Simulation summary

Crystal & Symmetry & System & Theory & Remark & Result \\
\hline
Li3Al2GaO6 & C2/m & - & revPBE & - & longitudinal sound speed in the polycrystalline material 7.927 km/s; S-wave velocity of the polycrystalline material 4.658 km/s; Debye temperature from elastic constants 744.8 K \\
rucklidgeite (Bi$_2$PbTe$_4$) & R$\bar{3}$m & two-dimensional structure, 1 layer thick & LAK & - & electron effective mass 0.12 m0 \\
beta-germanium nitride & P6$_3$/m & (0001) slab, 4.6 Å thick & DFT (LDA) & - & E$_{vac}$ − E$_{VBM}$ 6.4 eV \\
HfSrTe$_6$ & Amm2 & two-dimensional structure, 1 layer thick & DFT (LDA) & - & DOS near E$_F$ (about ±0.2 eV) 0.355 states/eV per atom \\
Cd2TeS & P-4m2 & - & DFT (PBE) & - & S-wave velocity of the polycrystalline material 1.675 km/s; Debye temperature from elastic constants 178.6 K \\
Au$_3$K$_2$ & Immm & - & DFT (PBE) & - & DOS near E$_F$ (about ±0.2 eV) 0.210 states/eV per atom \\
BiSbSn2O7 & Imma & - & DFT (PBE) & - & enthalpy of formation -1.3 eV/atom \\
Fe$_2$S$_3$ (iron(III) sulfide) & R$\bar{3}$c & (0001) slab, 11.7 Å thick & DFT (PBE) & doubtful & DOS near E$_F$ (about ±0.4 eV) 0.925 states/eV per atom \\
W (tungsten) & - & - & DFT (PBE) & - & DOS near E$_F$ (about ±0.2 eV) 0.448 states/eV per atom; Fermi-surface average of v$_F$ 8.022 10⁵ m/s \\
TiBi$_2$AlO$_6$ & R$\bar{3}$ & (11$\bar{2}$0) slab, t$_{film}$ = 5.5 Å & DFT (PBEsol) & - & mean nearest-neighbour (NN) spacing 1.888 Å; vertical distance between the film's topmost and bottommost nuclei 4.813 Å; minimum nearest-neighbour distance 1.715 Å \\
hexagonal close-packed rhenium & - & (0001) slab, 11.1 Å thick & EAM (force field) & - & surface energy 2.2 J m⁻² \\
SnGeSeTe & R3m & - & MACE-MPA-0 (machine-learned potential) & - & volume per atom 29 Å³ per atom \\